First-principles data

Neutral interstitial Cd (Cd$_{\mathrm{i}}$) in rhombohedral Cd$_5$HgSSe$_5$ (space group R3) (24-atom cell, from the pure elements) was studied in r2SCAN meta-GGA, where its formation energy equals 0.6 eV.
A neutral C monovacancy (V$_{\mathrm{C}}$) (next to 3 Al and 3 Zr) in rhombohedral Al$_4$HfZr$_2$C$_6$ (space group R-3m) (52-atom cell, from the pure elements) was studied in DFT (PBEsol), where its formation energy equals 0.8 eV.
A neutral Si monovacancy (V$_{\mathrm{Si}}$) (site 5 of 6) in triclinic SnSi$_3$ (space group P1) (32-atom cell, Si-rich) was studied in DFT-LDA (remark: doubtful: it includes the strain energy of another functional's geometry), where its formation energy equals 2.3 eV.
A neutral Ga monovacancy (V$_{\mathrm{Ga}}$) (site 1 of 2) in orthorhombic CaYAu$_2$Ga$_4$ (space group Amm2) (32-atom cell, from the pure elements) was studied in r2SCAN meta-GGA, where its formation energy equals 1.3 eV.